Calculated properties

orthorhombic BiGaO3(010) (space group Pcca) / band alignment in G0W0 (on r2SCAN's bands) (remark: about 1.7 eV more on a face of like energy) / ionisation energy by G0W0: 5.87 eV / electron affinity by G0W0: 2.39 eV / barrier for holes from InP by G0W0 at the most stable face: -0.11 eV
V2O3 (space group C2/c) / r2SCAN+U / capacity on filling it with Li: 171 mAh/g